Simulation summary

Formula; System; Method; Remark; Result
aqueous conversion of [Ba(H2O)9]²⁺ (capped square antiprismatic, singlet) to [Ba(H2O)7]²⁺ (capped trigonal prismatic, singlet); water in the balanced reaction taken as liquid; r²SCAN-D4/SMD//B3LYP-D4 with no outer waters; not checked against measurements; change in standard Gibbs free energy at 25 °C 4.3 kJ mol⁻¹
gaseous FeCpH(CO)2; name: dicarbonyl(cyclopentadienyl)hydridoiron; ωB97X-D3(BJ); -; "Hirshfeld charge of the iron atom 0.00 e; Hirshfeld fragment charge of Cp 0.09 e; Hirshfeld net atomic charge of the lone H substituent at the central Fe -0.06 e; Hirshfeld charge q(CO) of each carbonyl ligand -0.02 e"